With PBEsol ΔSCF on HSE06 geometries, we obtain for an O atom (bonded to 2 Si at 1.62 to 1.64 Å and 1 In at 2.48 Å; 5.0 Å from the defect's centre; 0.5 Å into the amorphous SiO2 from the interface) at an O vacancy (charge 0; 2.9 Å into the amorphous SiO2 from the interface) in a stack of a-SiO₂/a-InGaZnO₄ stack (model 2) (remark: atoms' shifts narrowly missed their lab check; one small model of the interface; includes a wider rearrangement of the stack; atoms move off their sites; the carrier is trapped on other atoms nearby; includes this model's interface dipole) a final-state (screening) part of the O 1s shift (relative to the mean line inside the amorphous InGaZnO4 without the defect) of 1.40 eV.